Simulation summary

According to r2SCAN meta-GGA, an O atom (bonded to 4 In; 3.46 Å from the defect) at an O vacancy holding one H (charge -1; as H on metal; the missing O was bonded to 1 In, 1 Ga and 2 Zn; nearest metals Ga at 2.0 Å, In at 2.1 Å, Zn at 2.3 Å, Zn at 2.4 Å and In at 3.6 Å) in amorphous InGaZnO4 (remark: not checked against measurements; a learned potential made the glass; it may ionize in a larger cell; metals trap two of the electrons, and in HSE06 such forms are almost never as stable as charge +1; without the cell's charged background, about 0.2 eV higher per unit of positive charge; with the core hole its sign may differ) has an O 1s BE shift (initial state only) vs. mean O BE of the defect-free film of 0.09 eV and an initial-state oxygen 1s core-electron binding energy minus that of the same atom without the defect of -0.33 eV.